First-principles data

Within rev-vdW-DF2, Sn_Mo+V_S defect complex in free-standing 2H-MoS2 single layer (remark: a lower bound, as the guest's own compounds aren't counted; not checked against measurements) is found to have a zero-charge defect formation energy, molybdenum-rich growth conditions, α phase of tin as reference of 5.56 eV and a zero-charge defect formation energy, sulfur-rich growth conditions, α phase of tin as reference of 4.23 eV. CN-for-Se substitution in a suspended 2H-WSe2 monolayer was studied in hybrid DFT (HSE06) (remark: not checked against measurements), where its formation energy when neutral (from graphite, N2 gas and solid Se) equals 3.59 eV. Within hybrid DFT (HSE06), CH2-for-S substitution in a suspended 2H-WS2 monolayer (remark: a lower bound, as the guest's own compounds aren't counted; not checked against measurements) is found to have a neutral formation energy, W-rich, with C from graphite and H from H2 gas of 0.74 eV and a neutral formation energy, S-rich, with C from graphite and H from H2 gas of 2.11 eV. Pd_Se point defect in suspended monolayer 2H-MoSe2 was studied in hybrid DFT (HSE06) (remark: a hybrid suits the metal reservoir poorly; a lower bound, as the guest's own compounds aren't counted; not checked against measurements), where its E^f(q = 0) at the Mo-rich limit, Pd chemical potential set by bulk fcc Pd equals 1.13 eV and its E^f(q = 0) at the Se-rich limit, Pd chemical potential set by bulk fcc Pd equals 2.29 eV.